1. SnBeAg2S4 (I-42m, tetragonal): HSE06 high-frequency dielectric constant 5.97, refractive index n 2.44, birefringence Δn 0.062, sub-bandgap reflectance 0.176, electronic dipole polarizability 25.2 Å³ per formula unit
2. CaZn2As2 (P-3m1): r2SCAN average phonon frequency of the Ca atoms 165 cm^-1, average phonon frequency of the Zn atoms 131 cm^-1, average phonon frequency of the As atoms 161 cm^-1